Simulation summary

- cubic LiBC4N4 (P-43m): DFT-LDA (remark: doubtful: it includes the strain energy of another functional's geometry) formation energy from the elements 0.02 eV/atom
- cubic Ir7Cd (Fm-3m): HSE06 hybrid DFT formation energy from the elements 0.11 eV/atom